First-principles data

Task: estimate the r2SCAN result for RhPt₂Al₂ (P-3m1) (remark: without LO-TO splitting).
Answer: highest optical phonon frequency at Γ 348 1/cm